hexagonal gallium(III) nitride, Rhᵢ center, charge +1, spin 1, about C3v symmetry, nucleus: Ga with 4 N at 1.92 to 2.02 Å and 1 Rh at 2.60 Å, 2.6 Å from the atom with the most spin, mean of 3 alike
functional: PBEsol on HSE06 geometries
remark: the isotropic part lacks core polarization
isotropic hyperfine parameter a(⁶⁹Ga): -6.33 MHz
⁶⁹Ga anisotropic hyperfine parameter b (A∥ = a + 2b): -0.59 MHz